Relaxed structures from a DFT study of interstitial Na at the Cd core of the 30° Shockley partial in CdTe (F-43m)

They can include metastable forms and reference structures, such as a clean host or a free molecule. Learned potentials proposed many of the starting structures, and made any amorphous part.

The defect in the dipole's cell (Cd288NaTe288, net moment 1 μB), relaxed in r2SCAN:
577
Lattice="24.8616 -22.7179 1.0841 23.4425 22.7179 -1.3517 0 0 18.5481" pbc="T T T"
Cd 33.177 11.877 -0.659
Te 30.52 10.88 -0.553
Cd 17.088 11.748 -0.556
Te 27.886 7.088 -0.462
Cd 22.487 7.996 -0.455
Cd 30.545 8.053 -0.543
Te 22.478 10.842 -0.488
Cd 25.155 11.798 -0.49
Te 17.125 14.616 -0.549
Te 25.174 14.638 -0.459
Cd 19.821 15.548 -0.465
Cd 27.853 15.61 -0.503
Cd 27.959 4.258 -0.376
Te 19.879 18.402 -0.379
Te 27.896 18.443 -0.414
Cd 22.579 19.37 -0.363
Cd 17.445 0.372 -0.061
Cd 25.51 0.469 -0.148
Te 20.354 -4.254 0.126
Te 36.611 -4.174 0.142
Cd 23.011 -3.313 0.056
Cd 31.086 -3.332 0.117
Te 17.766 -8.041 0.347
Cd 36.606 -7.104 0.29
Cd 15.045 -3.248 0.345
Cd 12.419 -7.076 0.619
Te 9.738 -8.03 0.737
Te 12.4 -4.281 0.693
Cd 39.381 -3.512 0.732
Cd 7.136 -3.282 0.853
Te 47.598 -0.503 0.873
Cd 44.962 0.477 0.94
Te 39.597 -0.549 0.974
Te 7.232 -0.449 0.968
Cd 4.598 0.5 1.095
Te 4.87 3.334 1.333
Cd 7.594 4.253 1.339
Cd 39.959 4.398 1.338
Te 7.654 7.108 1.442
Te 39.93 7.194 1.415
Cd 37.263 0.808 1.645
Te 13.117 3.176 1.615
Te 37.254 3.546 1.636
Cd 10.372 7.976 1.551
Cd 34.545 8.118 1.612
Te 34.535 10.93 1.641
Cd 13.065 11.787 1.632
Te 15.761 7.035 1.729
Cd 15.775 4.165 1.78
Cd 31.94 4.288 1.843
Te 31.905 7.109 1.773
Cd 18.441 7.97 1.816
Te 18.442 10.831 1.772
Te 26.504 10.863 1.827
Cd 21.125 11.769 1.828
Cd 29.175 11.83 1.768
Te 29.182 14.659 1.807
Te 21.264 3.298 1.928
Te 29.312 3.293 1.949
Te 23.858 7.077 1.87
Cd 26.526 8.028 1.854
Te 21.156 14.62 1.854
Cd 23.841 15.578 1.864
Cd 26.582 19.399 1.912
Cd 13.597 0.304 1.989
Cd 23.928 4.237 1.957
Te 23.894 18.421 1.951
Te 34.882 -0.489 2.141
Cd 29.532 0.47 2.138
Te 26.883 -0.49 2.171
Cd 21.502 0.47 2.166
Te 18.868 -0.489 2.254
Te 24.38 -4.256 2.379
Te 32.512 -4.258 2.427
Cd 27.045 -3.323 2.37
Te 21.713 -19.416 2.529
Cd 24.402 -18.443 2.452
Te 24.472 -15.607 2.534
Cd 27.161 -14.657 2.503
Te 27.179 -11.813 2.524
Cd 29.866 -10.885 2.538
Te 21.784 -8.027 2.543
Te 29.856 -8.033 2.49
Cd 24.455 -7.09 2.483
Cd 32.54 -7.121 2.548
Cd 19.005 -3.312 2.451
Cd 35.199 -3.346 2.465
Cd 19.179 -14.612 2.629
Te 35.244 -11.868 2.617
Cd 21.824 -10.854 2.571
Te 37.938 -8.046 2.639
Te 16.37 -4.29 2.628
Te 19.148 -11.797 2.671
Cd 16.42 -7.1 2.673
Cd 13.774 -10.857 2.85
Te 13.754 -8.047 2.917
Cd 40.65 -7.21 2.867
Te 40.735 -4.335 3.019
Cd 43.448 -3.369 3.036
Cd 11.125 -3.281 3.038
Cd 8.412 -7.076 3.064
Te 8.44 -4.258 3.152
Te 43.591 -0.519 3.24
Te 11.188 -0.476 3.328
Cd 8.58 0.535 3.265
Te 3.266 -0.477 3.408
Cd 40.998 0.532 3.351
Cd 0.622 0.481 3.472
Te 41.178 3.334 3.647
Te 8.948 3.345 3.664
Cd 38.59 8.121 3.753
Cd 11.719 4.175 3.864
Te 11.7 7.045 3.893
Te 35.9 7.223 3.936
Cd 35.849 4.431 3.974
Cd 14.396 7.951 4.043
Te 14.404 10.83 3.965
Cd 33.184 11.867 3.968
Te 17.21 3.279 4.142
Te 19.816 7.065 4.147
Cd 30.545 8.06 4.092
Te 22.481 10.845 4.148
Te 30.522 10.884 4.081
Cd 17.093 11.747 4.093
Cd 25.158 11.799 4.148
Te 17.129 14.611 4.11
Cd 27.855 15.61 4.134
Te 33.283 3.322 4.175
Cd 19.88 4.217 4.237
Te 27.889 7.086 4.171
Cd 22.493 8.001 4.186
Te 25.176 14.638 4.177
Cd 19.821 15.551 4.175
Te 27.9 18.443 4.217
Te 25.302 3.297 4.286
Cd 27.953 4.255 4.26
Te 19.886 18.404 4.275
Cd 22.584 19.372 4.281
Cd 33.473 0.516 4.446
Te 14.903 -0.508 4.499
Te 22.871 -0.483 4.49
Te 30.866 -0.509 4.48
Cd 25.519 0.469 4.474
Cd 17.523 0.469 4.577
Cd 28.408 -18.443 4.74
Te 28.427 -4.263 4.693
Cd 23.021 -3.312 4.694
Cd 31.105 -3.345 4.731
Te 25.708 -19.403 4.767
Te 28.489 -15.599 4.82
Cd 31.19 -14.675 4.849
Cd 25.834 -10.873 4.842
Te 25.809 -8.034 4.803
Cd 28.486 -7.107 4.802
Te 20.368 -4.262 4.768
Te 36.617 -4.208 4.823
Cd 20.432 -18.432 4.86
Te 20.469 -15.606 4.942
Cd 23.152 -14.649 4.858
Te 23.154 -11.815 4.886
Te 31.213 -11.82 4.86
Cd 33.913 -10.922 4.938
Te 33.915 -8.048 4.871
Cd 20.433 -7.086 4.866
Cd 15.026 -3.286 4.945
Cd 17.803 -10.859 5
Te 17.771 -8.044 4.988
Cd 36.594 -7.096 4.95
Te 15.123 -11.787 5.161
Cd 12.421 -7.09 5.253
Cd 39.31 -3.379 5.296
Te 9.739 -8.036 5.371
Te 12.395 -4.284 5.352
Cd 7.14 -3.286 5.48
Te 47.572 -0.5 5.509
Te 7.253 -0.453 5.591
Te 39.582 -0.508 5.614
Cd 44.925 0.467 5.586
Cd 4.618 0.502 5.727
Cd 12.492 0.299 5.827
Te 4.882 3.334 5.967
Cd 7.611 4.247 5.997
Cd 39.948 4.378 5.997
Te 7.66 7.102 6.086
Te 39.927 7.179 6.059
Cd 37.21 0.769 6.227
Te 13.033 3.166 6.182
Cd 10.381 7.956 6.234
Te 37.244 3.52 6.273
Cd 34.537 8.134 6.27
Te 34.533 10.943 6.282
Cd 13.063 11.788 6.273
Cd 15.743 4.071 6.437
Te 15.736 6.97 6.369
Te 31.898 7.119 6.411
Te 18.438 10.801 6.411
Cd 29.177 11.826 6.408
Te 29.18 14.655 6.445
Cd 31.927 4.3 6.488
Te 23.864 7.076 6.507
Cd 18.409 7.936 6.458
Cd 26.533 8.025 6.491
Te 26.506 10.861 6.464
Cd 21.118 11.756 6.466
Te 21.157 14.608 6.488
Cd 23.84 15.573 6.501
Cd 26.593 19.397 6.549
Te 21.274 3.298 6.571
Te 29.303 3.291 6.586
Cd 23.938 4.237 6.6
Te 23.906 18.415 6.587
Te 26.858 -0.495 6.808
Te 34.845 -0.518 6.768
Cd 21.52 0.468 6.798
Cd 29.502 0.466 6.785
Te 18.883 -0.481 6.886
Te 24.383 -4.258 7.017
Cd 27.051 -3.327 7.002
Cd 24.393 -18.446 7.09
Cd 27.156 -14.659 7.139
Te 29.85 -8.038 7.125
Cd 24.452 -7.092 7.12
Te 32.493 -4.268 7.066
Cd 35.183 -3.377 7.121
Cd 18.989 -3.308 7.07
Te 21.706 -19.423 7.172
Te 24.468 -15.61 7.17
Te 27.175 -11.816 7.16
Cd 21.822 -10.857 7.21
Cd 29.861 -10.888 7.173
Te 21.782 -8.03 7.185
Cd 32.535 -7.129 7.178
Cd 19.173 -14.618 7.272
Te 35.246 -11.883 7.265
Te 19.147 -11.802 7.311
Te 37.942 -8.053 7.282
Cd 16.421 -7.082 7.304
Te 16.356 -4.277 7.259
Cd 13.774 -10.849 7.493
Cd 40.635 -7.152 7.5
Te 13.757 -8.04 7.557
Te 40.689 -4.285 7.599
Cd 8.408 -7.079 7.698
Cd 43.403 -3.361 7.67
Cd 11.084 -3.221 7.669
Te 8.424 -4.263 7.79
Te 43.561 -0.513 7.89
Cd 8.647 0.426 7.908
Te 3.275 -0.478 8.032
Cd 40.94 0.515 7.984
Cd 0.63 0.48 8.089
Te 11.236 -0.489 8.159
Te 8.93 3.281 8.313
Te 41.169 3.324 8.303
Cd 38.587 8.114 8.397
Cd 11.703 4.03 8.523
Te 11.709 6.948 8.546
Cd 35.854 4.407 8.617
Te 35.9 7.208 8.573
Te 14.4 10.816 8.6
Cd 33.177 11.877 8.606
Cd 14.378 7.938 8.667
Cd 30.545 8.054 8.74
Te 30.52 10.881 8.721
Cd 17.087 11.744 8.718
Te 17.128 14.608 8.72
Te 17.199 3.228 8.786
Te 33.271 3.332 8.81
Te 19.814 7.052 8.781
Te 27.888 7.084 8.812
Cd 22.489 7.994 8.82
Te 22.48 10.841 8.786
Cd 25.157 11.797 8.785
Te 25.175 14.637 8.816
Cd 19.82 15.548 8.804
Cd 27.854 15.609 8.771
Te 25.309 3.296 8.929
Cd 19.852 4.2 8.867
Cd 27.964 4.252 8.907
Te 19.891 18.399 8.886
Te 27.898 18.442 8.861
Cd 22.585 19.371 8.908
Te 14.863 -0.557 8.962
Cd 33.459 0.53 9.045
Te 22.866 -0.482 9.136
Te 30.85 -0.511 9.114
Cd 25.515 0.467 9.123
Cd 17.448 0.372 9.214
Te 28.42 -4.268 9.331
Cd 23.009 -3.313 9.325
Te 25.71 -19.405 9.399
Cd 28.409 -18.446 9.371
Te 25.806 -8.038 9.44
Cd 28.483 -7.11 9.437
Te 20.353 -4.254 9.398
Cd 31.097 -3.345 9.369
Cd 20.412 -18.439 9.499
Te 28.485 -15.601 9.455
Cd 23.15 -14.653 9.496
Cd 31.183 -14.671 9.481
Te 23.154 -11.82 9.524
Te 31.211 -11.817 9.494
Cd 25.833 -10.877 9.48
Te 33.915 -8.039 9.505
Cd 20.427 -7.078 9.503
Te 36.629 -4.206 9.469
Te 20.469 -15.611 9.58
Cd 17.8 -10.855 9.637
Cd 33.908 -10.906 9.565
Te 17.765 -8.039 9.621
Cd 36.598 -7.086 9.583
Cd 15.045 -3.247 9.619
Te 15.122 -11.791 9.798
Cd 12.419 -7.076 9.892
Cd 39.326 -3.301 9.902
Te 9.738 -8.029 10.007
Te 12.4 -4.281 9.967
Cd 7.137 -3.283 10.127
Te 47.601 -0.503 10.134
Te 7.233 -0.451 10.241
Cd 44.96 0.467 10.189
Te 39.468 -0.454 10.256
Cd 4.599 0.499 10.366
Te 4.87 3.332 10.605
Cd 7.594 4.252 10.613
Cd 39.905 4.361 10.647
Te 7.654 7.106 10.715
Te 39.926 7.17 10.699
Cd 10.372 7.974 10.824
Te 13.117 3.176 10.89
Te 37.222 3.506 10.916
Cd 34.53 8.143 10.89
Te 34.529 10.952 10.915
Cd 13.066 11.784 10.908
Te 15.761 7.034 11.003
Te 18.443 10.83 11.046
Cd 29.177 11.829 11.045
Cd 15.775 4.165 11.053
Te 23.861 7.075 11.145
Te 31.902 7.105 11.052
Cd 18.441 7.97 11.091
Cd 26.53 8.025 11.13
Te 26.506 10.861 11.102
Cd 21.126 11.77 11.101
Te 21.156 14.621 11.125
Te 29.183 14.659 11.083
Cd 23.841 15.58 11.137
Te 21.266 3.298 11.204
Te 29.319 3.293 11.232
Cd 23.931 4.236 11.234
Cd 31.956 4.28 11.16
Te 23.892 18.422 11.227
Cd 26.581 19.399 11.187
Cd 13.598 0.305 11.263
Te 34.769 -0.541 11.366
Cd 21.508 0.47 11.441
Cd 29.519 0.468 11.43
Te 18.872 -0.488 11.528
Te 26.871 -0.492 11.451
Te 24.371 -4.261 11.649
Cd 27.034 -3.325 11.63
Cd 37.237 0.771 11.555
Cd 24.397 -18.448 11.725
Te 32.481 -4.285 11.703
Cd 35.165 -3.364 11.736
Cd 19.007 -3.311 11.725
Te 21.712 -19.424 11.801
Te 24.47 -15.612 11.808
Cd 27.157 -14.663 11.778
Te 27.173 -11.821 11.799
Cd 21.82 -10.86 11.845
Cd 29.86 -10.897 11.811
Te 21.781 -8.033 11.817
Te 29.842 -8.047 11.763
Cd 24.45 -7.094 11.755
Cd 32.526 -7.142 11.813
Cd 19.167 -14.623 11.907
Te 35.245 -11.871 11.889
Te 19.145 -11.805 11.945
Te 37.943 -8.054 11.917
Cd 16.422 -7.096 11.948
Te 16.371 -4.287 11.902
Cd 13.773 -10.85 12.128
Cd 40.645 -7.185 12.118
Te 13.755 -8.04 12.192
Te 40.734 -4.315 12.163
Cd 8.413 -7.077 12.336
Cd 43.445 -3.373 12.296
Cd 11.125 -3.28 12.313
Te 8.441 -4.259 12.427
Te 43.645 -0.532 12.509
Cd 41.027 0.448 12.474
Cd 8.578 0.534 12.54
Te 11.188 -0.475 12.602
Te 3.268 -0.477 12.678
Cd 0.622 0.48 12.735
Te 8.948 3.344 12.939
Te 41.178 3.265 12.915
Cd 38.589 8.129 13.024
Cd 11.718 4.175 13.138
Cd 35.913 4.489 13.248
Te 11.7 7.045 13.168
Te 35.89 7.274 13.213
Te 14.407 10.828 13.24
Cd 33.182 11.874 13.248
Cd 14.398 7.949 13.317
Te 17.21 3.28 13.416
Te 19.817 7.067 13.422
Te 27.891 7.086 13.448
Cd 30.55 8.058 13.372
Te 22.48 10.847 13.423
Te 30.522 10.884 13.358
Cd 17.092 11.758 13.361
Cd 25.158 11.801 13.422
Te 17.126 14.624 13.366
Cd 19.822 15.551 13.446
Cd 27.854 15.611 13.408
Te 33.34 3.31 13.454
Cd 19.879 4.218 13.511
Cd 27.958 4.253 13.539
Cd 22.493 8.002 13.459
Te 25.175 14.64 13.452
Te 19.876 18.402 13.546
Te 27.897 18.444 13.494
Te 25.305 3.297 13.564
Cd 22.575 19.372 13.554
Cd 33.475 0.477 13.683
Te 14.903 -0.506 13.773
Te 22.872 -0.482 13.769
Te 30.852 -0.503 13.778
Cd 17.524 0.469 13.85
Cd 25.52 0.469 13.758
Te 25.709 -19.405 14.038
Cd 28.408 -18.445 14.013
Te 20.368 -4.261 14.042
Te 28.394 -4.273 13.962
Cd 23.022 -3.312 13.967
Cd 31.059 -3.338 13.972
Cd 20.402 -18.45 14.124
Te 28.491 -15.6 14.094
Cd 23.146 -14.658 14.131
Cd 31.192 -14.675 14.122
Te 31.216 -11.819 14.133
Cd 25.827 -10.88 14.116
Te 25.8 -8.041 14.078
Te 33.924 -8.047 14.137
Cd 20.435 -7.085 14.14
Cd 28.477 -7.115 14.072
Te 36.646 -4.184 14.096
Te 20.467 -15.621 14.213
Te 23.149 -11.823 14.16
Cd 33.918 -10.922 14.208
Cd 36.601 -7.079 14.213
Cd 15.027 -3.284 14.22
Cd 17.808 -10.856 14.273
Te 17.773 -8.041 14.262
Te 15.127 -11.778 14.435
Cd 12.42 -7.085 14.529
Cd 39.408 -3.391 14.451
Cd 37.19 0.814 14.479
Te 9.738 -8.029 14.648
Te 12.395 -4.28 14.627
Cd 7.139 -3.287 14.755
Te 47.592 -0.502 14.783
Cd 44.951 0.475 14.85
Te 7.25 -0.453 14.866
Te 39.694 -0.525 14.887
Cd 4.614 0.501 15.002
Cd 12.491 0.3 15.101
Te 4.881 3.334 15.242
Cd 39.902 4.35 15.217
Cd 7.61 4.248 15.271
Te 39.929 7.158 15.318
Te 7.66 7.104 15.361
Te 13.033 3.167 15.457
Te 37.241 3.443 15.518
Cd 10.381 7.957 15.508
Cd 13.064 11.784 15.545
Te 15.737 6.971 15.644
Cd 34.53 8.144 15.553
Te 34.531 10.952 15.563
Cd 15.743 4.071 15.711
Cd 31.955 4.278 15.736
Te 31.901 7.105 15.687
Cd 18.408 7.943 15.73
Te 18.436 10.809 15.682
Te 26.505 10.863 15.738
Cd 21.117 11.758 15.74
Cd 29.176 11.828 15.682
Te 29.179 14.656 15.72
Te 21.273 3.298 15.845
Te 23.864 7.078 15.781
Cd 26.532 8.027 15.764
Te 21.154 14.611 15.764
Cd 23.838 15.574 15.775
Cd 26.587 19.398 15.823
Te 29.318 3.298 15.864
Cd 23.936 4.239 15.873
Te 23.898 18.418 15.862
Te 35.004 -0.454 16.014
Te 26.865 -0.491 16.094
Cd 21.517 0.469 16.074
Cd 29.506 0.475 16.082
Te 18.882 -0.481 16.16
Te 24.378 -4.259 16.294
Te 32.41 -4.296 16.327
Cd 18.991 -3.308 16.345
Cd 27.044 -3.323 16.28
Cd 35.022 -3.346 16.261
Te 21.707 -19.417 16.437
Cd 24.395 -18.446 16.361
Te 24.469 -15.611 16.443
Cd 27.156 -14.662 16.412
Te 27.172 -11.819 16.434
Cd 29.858 -10.895 16.445
Te 29.841 -8.045 16.398
Cd 32.532 -7.162 16.44
Cd 24.451 -7.093 16.395
Cd 19.169 -14.628 16.537
Te 35.246 -11.88 16.541
Cd 21.82 -10.86 16.484
Te 37.948 -8.051 16.544
Te 21.782 -8.033 16.459
Te 16.358 -4.276 16.534
Te 19.146 -11.809 16.584
Cd 16.422 -7.081 16.578
Cd 13.773 -10.846 16.764
Te 13.758 -8.037 16.832
Cd 40.645 -7.164 16.765
Te 40.678 -4.284 16.859
Cd 43.405 -3.365 16.945
Cd 11.084 -3.22 16.944
Cd 8.408 -7.078 16.976
Te 8.424 -4.262 17.065
Na 37.748 -1.572 17.106
Te 43.615 -0.52 17.166
Cd 8.645 0.426 17.181
Cd 41.024 0.549 17.233
Te 3.274 -0.478 17.31
Te 11.234 -0.487 17.433
Cd 0.629 0.481 17.372
Te 41.172 3.345 17.546
Te 8.929 3.282 17.588
Cd 38.589 8.109 17.643
Cd 11.702 4.031 17.797
Cd 35.866 4.38 17.831
Te 11.709 6.95 17.82
Te 35.909 7.185 17.838
Cd 14.378 7.939 17.941
Te 14.401 10.819 17.874
Te 17.198 3.228 18.06
Te 33.288 3.309 18.079
Cd 19.85 4.202 18.14
Te 19.812 7.055 18.053
Te 14.861 -0.558 18.236
Te 25.307 3.297 18.202
Cd 33.538 0.502 18.304
Te 22.864 -0.482 18.411
Te 30.91 -0.501 18.388
Cd 28.409 -18.444 18.646
Te 28.417 -4.264 18.609
Te 25.71 -19.403 18.674
Te 28.487 -15.599 18.729
Te 25.81 -8.034 18.715
Cd 28.487 -7.108 18.714
Cd 20.424 -18.431 18.766
Cd 31.184 -14.666 18.756
Cd 23.155 -14.649 18.768
Te 23.156 -11.816 18.798
Te 31.214 -11.811 18.768
Cd 25.835 -10.874 18.754
Cd 33.911 -10.901 18.842
Te 33.918 -8.027 18.78
Cd 20.426 -7.079 18.777
Te 20.473 -15.605 18.851
Cd 17.8 -10.858 18.906
Te 15.122 -11.797 19.067
